DFT results

At the PBEsol ΔSCF on r2SCAN+rVV10 geometries level, the bare TiN(100) surface (remark: its lab check passed, but had no case like this; its calibration, in a metal, may not carry over) shows a bulk Ti 2p3/2 BE (interior line, vs. EF, calibrated to one measured peak) of 454.76 eV.